Simulation summary

Within derived from perturbation theory for the dielectric response (r2SCAN), Pb$_3$SnGe$_4$Te$_8$ in Cm is found to have a highest principal index of refraction of 5.82 and a ⟨Z*⟩(Ge) of 5.97 e.